Formula	Symmetry	Functional	Result
HfTaW4	F-43m	r2SCAN	Hf 5d orbital occupancy per atom 3.0; barycentre of the filled part of the Hf 5d band referenced to the Fermi energy -2.36 eV; Ta 5d orbital occupancy per atom 3.9; barycentre of the filled part of the Ta 5d band referenced to the Fermi energy -2.27 eV; W 5d orbital occupancy per atom 5.0; barycentre of the filled part of the W 5d band referenced to the Fermi energy -2.88 eV
Mg3Ru2ZnSn3	P-62m	r2SCAN	Ru 4d orbital occupancy per atom 7.8; barycentre of the filled part of the Ru 4d band referenced to the Fermi energy -1.97 eV; Zn 3d orbital occupancy per atom 10; barycentre of the filled part of the Zn 3d band referenced to the Fermi energy -7.94 eV; Sn 5s orbital occupancy per atom 1.5; barycentre of the filled part of the Sn 5s band referenced to the Fermi energy -8.01 eV